DFT results

rock-salt MgSe by GGA-PBE => mean electron effective mass 0.29 m_e
Ga2AlN3 (R3) by GGA-PBEsol => mean electron effective mass 0.22 m_e